Calculated properties

When rhombohedral PbSeSnTe (R3m) is calculated with HSE06@PBE, the calculated lowest direct band-gap energy E$_{dir}$ is 0.163 eV. When substitutional C on the N site in a sheet of BN (1 in 16) is calculated with DFT (PBE) (remark: doubtful: it includes the strain energy of another functional's geometry), the substitution energy is 4.13 eV. When substitutional Si on the Sb site (site 3 of 4) in a sheet of GeSb$_{4}$Se$_{8}$Sn (12.5% Si) is calculated with DFT (PBEsol) (remark: doubtful), the WF is 5.22 eV. We ran r2SCAN meta-GGA on the (010) surface of TiNbB2 (Amm2) (8.2 Å film) and found that its γ$_{surf}$ is 3.71 J m⁻². We ran DFT (PBEsol) on rhombohedral Al$_{2}$LaO$_{6}$Y (R32) and found that its atomic volume is 10.6 Å³/atom. When a (001)-oriented tetragonal N$_{5}$Nb$_{4}$ surface (I4/m) (4.3 Å film) is calculated with DFT (PBEsol) (remark: doubtful: it includes the strain energy of another functional's geometry), the γ$_{surf}$ is 1.43 J m⁻². We ran PBE+D3(BJ) on a thin (001)-oriented layer of C$_{2}$La (about 13 Å thick, with Ge for the outermost C) and found that its N(E) within ~0.2 eV of E$_{F}$ is 0.344 states/eV per atom. When CrB-type SiZr is calculated with DFT (PBE), the N(E) within ~0.2 eV of E$_{F}$ is 0.283 states/eV per atom. When substitutional Sn on the Al site in rhombohedral AlCr$_{2}$O$_{6}$V (R3) (1 in 4) is calculated with DFT (PBE) (remark: not the ground state), the net magnetic moment of the simulation cell (spin only) is 33 μB and the max. atomic spin moment m$_{s}$ is 2.487 μB. When a two-dimensional structure of BiSb$_{4}$Sc$_{3}$Se$_{4}$Te$_{8}$ is calculated with DFT (PBE), the mean distance to the closest neighbouring atom is 2.871 Å, the separation of the outermost nuclei along the surface normal is 7.184 Å, the a is 8.336 Å, the unit cell dimension b is 14.54 Å, the mean Bi–neighbor distance (6 nearest neighbors) is 3.115 Å and the mean Sc–neighbor distance (6 nearest neighbors) is 2.893 Å. When triclinic Cu$_{2}$LiNaO$_{4}$ (P$\bar{1}$) is calculated with r2SCAN+D3(BJ)-ATM, the compression modulus is 84 GPa. We ran r2SCAN meta-GGA on a (100)-oriented tetragonal N$_{4}$O$_{3}$Si$_{3}$Y$_{2}$ surface (P$\bar{4}$2$_{1}$m) (11.4 Å film) and found that its CBM depth below vacuum is 2.69 eV. We ran DFT (PBE) on LaYO3 (P21/m) and found that its minimum nearest-neighbour distance is 2.233 Å. When substitutional Ba on the Na site in monoclinic HNaO (6.25% Ba) is calculated with DFT (PBEsol), the calculated largest energy gap near the Fermi level is 2.486 eV and the calculated energy of the lowest unoccupied state relative to the highest occupied state is 0.000 eV. When monoclinic Ge$_{2}$HfO$_{16}$Si$_{4}$Sn (C2) is calculated with DFT (PBE), the atomic volume is 16.9 Å³/atom. We ran rev-vdW-DF2 on trigonal SSe$_{3}$Ta$_{2}$ (P3m1) and found that its N(E) within ~0.4 eV of E$_{F}$ is 0.490 states/eV per atom. When a substitutional N atom in Ge (6.25% N) is calculated with DFT (PBE) (remark: doubtful), the net magnetic moment of the simulation cell (spin only) is 0.260 μB and the max. atomic spin moment m$_{s}$ is 0.031 μB. We ran PBE+D3(BJ) on a (11$\bar{2}$0)-oriented rhombohedral BiSb surface (R3m) (6.6 Å film) and found that its IP is 4.42 eV. When a (001)-oriented monoclinic AlGaS$_{3}$ surface (C2/m) (13.5 Å film) is calculated with AM05, the CBM depth below vacuum is 4.70 eV. When a (110)-oriented orthorhombic Co$_{2}$PdPt surface (Pmmm) (6.5 Å film) is calculated with DFT (PBEsol), the N(E) within ~0.2 eV of E$_{F}$ is 1.201 states/eV per atom, the electron spin polarization in an energy window around E$_{F}$ is -76.58 % and the max. atomic spin moment m$_{s}$ is 2.008 μB. We ran DFT (PBE) on substitutional Mn on the Fe site in cubic AlCo$_{2}$Fe (Fm$\bar{3}$m) (1 in 8) and found that its a is 5.698 Å, its mean dopant–neighbour distance over the 8 closest atoms is 2.488 Å and its change in average atomic volume is -0.003 %. We ran DFT (PBE) on a (11$\bar{2}$0)-oriented delafossite CoO$_{2}$Pt surface (8.6 Å film) and found that its mean distance to the closest neighbouring atom is 1.912 Å, its slab thickness between the outermost nuclei is 7.109 Å and its minimum nearest-neighbour distance is 1.861 Å. We ran PBE0@PBE on a neutral Se vacancy (site 4 of 4) in CsAsSe2 (P21/c) (32-atom cell) and found that its calculated largest energy gap near the Fermi level is 2.296 eV and its calculated energy of the lowest unoccupied state relative to the highest occupied state is 2.296 eV. When a thin (001)-oriented layer of NiO (about 10 Å thick, with Cu for the outermost Ni) is calculated with DFT (PBEsol) (remark: doubtful), the max. atomic spin moment m$_{s}$ is 1.013 μB.